r²SCAN with HSE06 band edges predicts that the Ni3Si/Si(111) interface, with interfacial Ir (remark: this method failed its lab check) has an electron barrier height of 0.67 eV and a hole barrier height of 0.45 eV.

r²SCAN+rVV10 with HSE06 band edges predicts that Ni3Sn4(100) (C2/m)/Ta3N5(001) (Cmcm) (remark: this method failed a lab check: a barrier's change between two metals on one substrate) has an electron barrier height of 0.38 eV and a hole barrier height of 1.85 eV.